We ran HSE06 hybrid DFT on GeSn9 (space group R3m) (+1.5% biaxial strain in the (0001) plane) and found that its calculated VBM–CBM gap is 0.00 eV.
We ran DFT (PBEsol) on AuAs3O8 (space group C2/m) and found that its electron band mass is 0.68 m_0.
When Zn5S2SeTe2 (space group I-4m2) is calculated with r2SCAN meta-GGA, the harmonic average of the effective mass of holes over crystal directions is 0.323 m_0.
When HgTe (space group F-43m) (under 4 GPa) is calculated with r2SCANh, the calculated VBM–CBM gap is 0.20 eV. Experimentally, HgTe (zincblende, F-43m) at ambient pressure has a band gap of 0.0 eV (298 K, zero-gap, direct).